Simulation summary

Within ωB97M-V//r2SCAN+rVV10, the ligand transfer F* + TiCl4 → Cl* + TiFCl3, which hands Cl to a top Al atom (originally bonded to 5 F) on α-AlF3(01-12) at the pentacoordinated surface site (1.92 nm² cell) (remark: r2SCAN+rVV10 missed its lab check on barriers; a higher saddle may lie on the way; a lower path may exist; the ligand ends on another atom; the saddle may be that of another motion) is found to have an overall barrier height with desorption, max(E_j − E_i) for state j after state i of 1.62 eV.